- RuCeRbH6 (F-43m): r2SCAN formation energy -0.43 eV/atom
- Pt2WV (Cmmm): r2SCAN formation energy -0.42 eV/atom
- half-Heusler CoTiAs: r2SCAN formation energy -0.86 eV/atom
- IrCuBa2O6 (I4/mmm): r2SCAN+U formation energy -1.88 eV/atom
- Al5Pd2Y (Immm): r2SCAN formation energy -0.71 eV/atom
- CuIrFe2 (P4/mmm): r2SCAN formation energy 0.00 eV/atom
- Rh9V2Mg (P4/mmm): r2SCAN formation energy -0.36 eV/atom
- Cs2Ni(SO4)2·6H2O (P21/c): r2SCAN+U formation energy -1.44 eV/atom